Simulation summary

Crystal & Theory & Remark & Distance to the nearest Cu atom (at its lowest site) [Å] & Height above the clean surface's outermost atom (at its lowest site) [Å] & Bader charge (at its lowest site) [e] & Magnitude of its Hirshfeld spin moment (at its lowest site) [μB] \\
\hline
a single Ta adatom on Cu(100) under 1.5% of biaxial compression & r2SCAN+rVV10 & functionals disagree on its spin & 2.45 & 1.69 & 0.67 & 1.27 \\